α-Al₂O₃ in No. 167, Auᵢ center, charge 0, spin 1/2, about C1 symmetry, nucleus: O with 3 Al at 1.82 to 1.99 Å and 1 Au at 2.13 Å, 2.13 Å from the atom with the most spin
functional: r2SCAN on HSE06 geometries
remark: this charge is never the stable one; in a test radical the isotropic part was over 25% off the all-electron value
isotropic hyperfine interaction with the oxygen-17 nucleus: -110 MHz
uniaxial hyperfine constant b of the oxygen-17 nucleus (A∥ = a + 2b): -22.6 MHz

anatase TiO₂ in No. 141, Cr_Ti center, charge +2, spin 1, about Cs symmetry, nucleus: O with 1 Cr at 1.78 Å and 2 Ti at 2.02 Å, 1.78 Å from the atom with the most spin
functional: PBEsol on HSE06 geometries
remark: a lower, rearranged state exists; the ground state is unsure; not a gapped ground state in this method
isotropic hyperfine interaction with the oxygen-17 nucleus: 1.55 MHz
uniaxial hyperfine constant b of the oxygen-17 nucleus (A∥ = a + 2b): -3.20 MHz
¹⁷O quadrupole coupling constant: -1.54 MHz
spin density integrated over the atom's Voronoi cell: -0.010 electrons

monoclinic HfO2 in P21/c, Rh on Hf's site, charge -2, spin 1/2, about C1 symmetry, nucleus: O with 3 Hf at 2.08 to 2.14 Å, 2.54 Å from the atom with the most spin
functional: hybrid DFT (HSE06)
isotropic hyperfine interaction with the oxygen-17 nucleus: -37.6 MHz
uniaxial hyperfine constant b of the oxygen-17 nucleus (A∥ = a + 2b): -4.74 MHz
spin density integrated over the atom's Voronoi cell: 0.038 electrons
s-orbital spin population in the atom's PAW sphere: 0.004 electrons
atomic p spin population ρp (PAW sphere): 0.021 electrons

ordered Hf₀.₅Zr₀.₅O₂ in No. 7, Ta_Hf–C_O complex, polar orthorhombic phase, Hf and Zr in alternate (001) planes, charge 0, spin 1/2, on the O site with 2 Hf and 1 Zr at a mean 2.11 Å, about C1 symmetry, nucleus: O with 2 Hf at 2.05 to 2.15 Å and 1 Zr at 2.14 Å, 2.72 Å from the atom with the most spin
functional: DD-PBE0 on HSE06 geometries
remark: this charge is never the stable one
isotropic hyperfine interaction with the oxygen-17 nucleus: -16.7 MHz
uniaxial hyperfine constant b of the oxygen-17 nucleus (A∥ = a + 2b): -6.28 MHz
¹⁷O quadrupole coupling constant: 1.64 MHz
spin density integrated over the atom's Voronoi cell: 0.041 electrons

monoclinic ZrO2 in P21/c, Nb on Zr's site next to a vacancy of O, charge -2, spin 1/2, on the O site with 4 Zr at a mean 2.21 Å, about C1 symmetry, nucleus: O with 3 Zr at 2.04 to 2.17 Å, 3.55 Å from the atom with the most spin
functional: DD-PBE0 on HSE06 geometries
isotropic hyperfine interaction with the oxygen-17 nucleus: -6.89 MHz
uniaxial hyperfine constant b of the oxygen-17 nucleus (A∥ = a + 2b): -2.88 MHz
spin density integrated over the atom's Voronoi cell: 0.027 electrons

α-quartz SiO2 in P3221, Ga on Si's site next to interstitial Cu, charge -1, spin 1/2, about C1 symmetry, nucleus: O with 2 Si at 1.60 to 1.64 Å, 3.24 Å from the atom with the most spin
functional: hybrid DFT (HSE06)
remark: this charge is never the stable one
isotropic hyperfine interaction with the oxygen-17 nucleus: -26.3 MHz
uniaxial hyperfine constant b of the oxygen-17 nucleus (A∥ = a + 2b): -5.11 MHz
¹⁷O quadrupole coupling constant: -5.23 MHz
asymmetry of the EFG tensor: 0.40
spin density integrated over the atom's Voronoi cell: 0.037 electrons
s-orbital spin population in the atom's PAW sphere: 0.003 electrons

β-Ga2O3 in C2/m, Sb on Ga's site, charge +1, spin 1/2, on the Ga site with 6 O at a mean 2.00 Å, about Cs symmetry, nucleus: O with 3 Ga at 1.89 to 2.15 Å and 1 Sb at 2.09 Å, 2.09 Å from the atom with the most spin
functional: hybrid DFT (HSE06)
remark: this charge is never the stable one
isotropic hyperfine interaction with the oxygen-17 nucleus: -83.4 MHz
uniaxial hyperfine constant b of the oxygen-17 nucleus (A∥ = a + 2b): -13.2 MHz
spin density integrated over the atom's Voronoi cell: 0.081 electrons
s-orbital spin population in the atom's PAW sphere: 0.009 electrons
atomic p spin population ρp (PAW sphere): 0.063 electrons

rutile GeO2 in P42/mnm, Ir on Ge's site, charge 0, spin 1/2, about D2h symmetry, nucleus: O with 2 Ge at 1.88 Å and 1 Ir at 1.94 Å, 1.94 Å from the atom with the most spin, mean of 2 alike
functional: hybrid DFT (HSE06)
isotropic hyperfine interaction with the oxygen-17 nucleus: -6.72 MHz
uniaxial hyperfine constant b of the oxygen-17 nucleus (A∥ = a + 2b): -14.9 MHz
¹⁷O quadrupole coupling constant: 6.88 MHz
asymmetry of the EFG tensor: 0.27
spin density integrated over the atom's Voronoi cell: 0.087 electrons
s-orbital spin population in the atom's PAW sphere: 0.001 electrons

bixbyite In₂O₃ in No. 206, N_O–Ga_In complex, charge +2, spin 1/2, on the In site with 6 O at a mean 2.19 Å, about C1 symmetry, nucleus: O with 1 Ga at 2.05 Å and 3 In at 2.16 to 2.20 Å, 2.92 Å from the atom with the most spin
functional: r2SCAN on HSE06 geometries
remark: in a test radical the isotropic part was over 25% off the all-electron value
isotropic hyperfine interaction with the oxygen-17 nucleus: -9.03 MHz
uniaxial hyperfine constant b of the oxygen-17 nucleus (A∥ = a + 2b): -3.95 MHz

cubic Y₂O₃ in No. 206, Ni_Y center, charge -2, spin 1/2, on the Y site with 6 O at a mean 2.28 Å, about C1 symmetry, nucleus: O with 1 Ni at 2.01 Å and 3 Y at 2.21 to 2.31 Å, 2.01 Å from the atom with the most spin
functional: r2SCAN on HSE06 geometries
remark: in a test radical the isotropic part was over 25% off the all-electron value
isotropic hyperfine interaction with the oxygen-17 nucleus: -0.05 MHz
uniaxial hyperfine constant b of the oxygen-17 nucleus (A∥ = a + 2b): -4.11 MHz

h-BN in P63/mmc, O on N's site next to a vacancy of B, at the measured lattice, charge -1, spin 1/2, about C2v symmetry, nucleus: O with 2 B at 1.36 to 1.37 Å, part of the defect, 2.71 Å from the atom with the most spin
functional: PBEsol on HSE06 geometries
isotropic hyperfine interaction with the oxygen-17 nucleus: 4.16 MHz
uniaxial hyperfine constant b of the oxygen-17 nucleus (A∥ = a + 2b): 0.30 MHz
¹⁷O quadrupole coupling constant: 5.83 MHz
spin density integrated over the atom's Voronoi cell: 0.002 electrons

MgO in Fm-3m, Ga on Mg's site next to N on O's site, charge -1, spin 1/2, about C4v symmetry, nucleus: O with 5 Mg at 1.97 to 2.08 Å, 2.49 Å from the atom with the most spin
functional: DD-PBE0 on HSE06 geometries
remark: this charge is never the stable one
isotropic hyperfine interaction with the oxygen-17 nucleus: -162 MHz
uniaxial hyperfine constant b of the oxygen-17 nucleus (A∥ = a + 2b): -14.8 MHz
¹⁷O quadrupole coupling constant: 0.86 MHz
spin density integrated over the atom's Voronoi cell: 0.113 electrons